Computed values

With rVV10, we obtain for ZrTeSe (space group P-3m1, trigonal) a compression modulus of 32 GPa.
With LDA, we obtain for SnTeSe4 (space group C2/m, monoclinic) (remark: doubtful: it relaxed to a cell whose proportions differ from the given one's by over 8%) a compression modulus of 49 GPa.
Calculations on Sn4ZnTe5 (space group I4/mmm) with PET-OMat-S (machine-learned potential) yield a compression modulus of 38 GPa.
With PET-OMat-S (machine-learned potential), we obtain for Sr2RhAl (space group R3m, rhombohedral) a compression modulus of 31 GPa.
With EAM (force field), we obtain for Co3Pd5 (space group Pmm2, orthorhombic) a compression modulus of 180 GPa.
Calculations on Co2AlPb2 (space group P-3m1, trigonal) with LDA yield a compression modulus of 64 GPa.
With PET-OMat-S (machine-learned potential), we obtain for Sc4Ir3Pd (space group Cmmm, orthorhombic) a compression modulus of 143 GPa.
With PET-OMAD-S+D3(BJ) (machine-learned potential), we obtain for C16H4Br4N4 (space group P-1, triclinic) (remark: doubtful: it relaxed to a cell whose proportions differ from the given one's by over 8%) a compression modulus of 16 GPa.
With MACE-MPA-0 (machine-learned potential), we obtain for Ga4Si3GeO14 (space group R-3m, rhombohedral) a compression modulus of 219 GPa.
Calculations on TiNbCu8 (space group P4/m, tetragonal) with MACE-MPA-0 (machine-learned potential) yield a compression modulus of 145 GPa.
Calculations on Sc2PdAl4Ge2 (space group I4/mmm, tetragonal) with PET-OMat-S (machine-learned potential) yield a compression modulus of 89 GPa.
With PET-OMat-S (machine-learned potential), we obtain for MnPtPdNi5 (space group P4/mmm) a compression modulus of 182 GPa.
Calculations on NbAu (space group P4/mmm, tetragonal) with HSE06 yield a compression modulus of 195 GPa.
With PBEsol, we obtain for ZrCd2Sb (space group I-4m2, tetragonal) a compression modulus of 91 GPa.
Calculations on AgAu3Al4O8 (space group R-3m) with SevenNet-0 (machine-learned potential) yield a compression modulus of 168 GPa.
Calculations on CaPtInSn (space group Cmc21, orthorhombic) (at 2 GPa) with r²SCAN yield a compression modulus of 87 GPa.
With MACE-MPA-0 (machine-learned potential), we obtain for La2Cu4P3 (space group I-4m2) a compression modulus of 92 GPa.
Calculations on KNbS3 (space group Amm2) with vdW-DF3-opt1 yield a compression modulus of 48 GPa.
With r²SCAN, we obtain for BiOF (space group R-3m, rhombohedral) a compression modulus of 79 GPa.
With rVV10, we obtain for IAtCl2 (space group P-1, triclinic) a compression modulus of 14 GPa.
With SevenNet-0 (machine-learned potential), we obtain for Be3ZnS2Te2 (space group P3m1) a compression modulus of 58 GPa.
Calculations on Fe2P-type Pt2Ge with MACE-MPA-0 (machine-learned potential) yield a compression modulus of 193 GPa.
Calculations on MgSbTe2Br (space group C2/m) (on the lattice of MgSbTe2I) with PET-OMAD-S (machine-learned potential) yield a compression modulus of 16 GPa.
Calculations on CdZn2S2Se (space group R3m, rhombohedral) with PET-OMAD-S (machine-learned potential) yield a compression modulus of 64 GPa.